Calculated properties

formula & space group & method & remark & K$_{0}$ [GPa] \\
\hline
monoclinic Sr$_{2}$ZnPBi & P2$_{1}$/m, no. 11 & PET-OMAD-S+D3(BJ) (machine-learned potential) & - & 34 \\
tetragonal Al$_{3}$Rh$_{2}$Nb & P4/mmm, no. 123 & PBEsol & - & 186 \\
trigonal Ta$_{6}$CN$_{2}$ & P$\bar{3}$1m, no. 162 & HSE06 & - & 303 \\
tetragonal IrYP$_{2}$ & I$\bar{4}$m2, no. 119 & PET-OMat-S (machine-learned potential) & - & 131 \\
monoclinic ordered In$_{0.5}$Ga$_{0.5}$Al$_{2}$NAs$_{2}$ & Cm, no. 8 & PET-OMat-S (machine-learned potential) & - & 75 \\
trigonal ZnPd$_{2}$Mg$_{6}$ & P$\bar{3}$m1, no. 164 & PET-MAD-S 1.6 (machine-learned potential) & - & 61 \\
monoclinic AuAsS$_{2}$ & Pm, no. 6 & SevenNet-l3i5+D3(BJ) (machine-learned potential) & doubtful: it relaxed to a cell whose proportions differ from the given one's by over 8% & 23 \\
monoclinic PdSe$_{5}$ & P2/m, no. 10 & PBEsol & - & 54 \\
orthorhombic Pd$_{2}$Ta & Cmcm, no. 63 & SOGGA & - & 231 \\
Cu2ZnGeS3Te & Cm & PBEsol & - & 75 \\
orthorhombic yttrium oxyorthogermanate & Cmc2$_{1}$, no. 36 & MACE-MPA-0 (machine-learned potential) & - & 77 \\
tetragonal In$_{5}$Ag & P4/mmm, no. 123 & PET-OMAD-S (machine-learned potential) & - & 46 \\
rhombohedral Al$_{2}$Ga$_{2}$BSb$_{5}$ & R3m, no. 160 & PET-OMAD-S (machine-learned potential) & - & 55 \\
trigonal NaRbTeI$_{6}$ & P312, no. 149 & PET-MAD-S 1.6 (machine-learned potential) & doubtful: it relaxed to a cell whose proportions differ from the given one's by over 8% & 9 \\
triclinic Sr$_{3}$Ra$_{3}$S$_{2}$O$_{4}$ & P$\bar{1}$, no. 2 & PET-MAD-S 1.6+D3(BJ) (machine-learned potential) & - & 39 \\
trigonal Zn$_{2}$Ni$_{2}$Ge & P$\bar{3}$m1, no. 164 & PBEsol & - & 141 \\
orthorhombic PbLi$_{2}$ & Cmcm, no. 63 & MACE-MPA-0 (machine-learned potential) & - & 25 \\
trigonal PdNiBa$_{2}$O$_{6}$ & P3m1, no. 156 & PBEsol & - & 72 \\
Os4Si3Ge & R3 & PET-OMAD-S (machine-learned potential) & - & 191 \\
orthorhombic Al$_{2}$CuAg & Cmme, no. 67 & PBEsol & - & 112 \\
AcCuSO6 & P312 & SevenNet-l3i5+D3(BJ) (machine-learned potential) & - & 139 \\
Ge2S3Se & Pm & rVV10 & - & 39 \\
orthorhombic Zr$_{3}$Sc & Pmm2, no. 25 & PBEsol & - & 88 \\
Ta3NbW4 & Cmmm & PBEsol & - & 260 \\
monoclinic BiRuSe & P2$_{1}$/c, no. 14 & PET-OMAD-S (machine-learned potential) & - & 113 \\
cubic titanium orthosilicate & F$\bar{4}$3m, no. 216 & rigid-ion Morse (force field) & - & 109 \\
trigonal Ga$_{2}$Rh$_{2}$Ge & P$\bar{3}$m1, no. 164 & PBEsol & - & 158 \\
ZrTiPd & P4/nmm & HSE06 & - & 140 \\
WRuIr2 & I4/mmm & MACE-MPA-0 (machine-learned potential) & - & 380 \\
monoclinic ordered Zr$_{2}$Se$_{0.5}$S$_{0.5}$ & C2/m, no. 12 & PET-MAD-S 1.6 (machine-learned potential) & - & 106 \\
tetragonal RuCuAg$_{2}$ & I$\bar{4}$m2, no. 119 & PET-OMat-S (machine-learned potential) & - & 130 \\
monoclinic ordered Al$_{0.25}$In$_{0.5}$Ga$_{0.25}$Te$_{0.5}$Se$_{0.25}$S$_{0.25}$ & Cm, no. 8 & HSE06+D3(BJ) & - & 30 \\